Calculated properties

1. rhombohedral PtNi2In4 [R-3m, #166]: SevenNet-l3i5 (machine-learned potential) elastic constant C44 34.68 GPa, Poisson's ratio (Hill average) 0.398, longitudinal speed of sound in a polycrystal 3.615 km/s, transverse speed of sound in a polycrystal 1.488 km/s, elastic Debye temperature 186.0 K
2. trigonal CsRbPdC2 [P3m1, #156]: PET-OMat-S (machine-learned potential) elastic constant C44 3.91 GPa, Poisson's ratio (Hill average) 0.323
3. Co3Ni4 [I4/mmm]: MEAM (force field) elastic constant C44 112.0 GPa, Poisson's ratio (Hill average) 0.302, longitudinal speed of sound in a polycrystal 6.003 km/s, transverse speed of sound in a polycrystal 3.200 km/s, elastic Debye temperature 478.8 K
4. rhombohedral GaAl4P4Bi [R3m, #160]: PET-OMAD-S (machine-learned potential) elastic constant C44 29.69 GPa, Poisson's ratio (Hill average) 0.302, longitudinal speed of sound in a polycrystal 5.467 km/s, transverse speed of sound in a polycrystal 2.910 km/s, elastic Debye temperature 344.2 K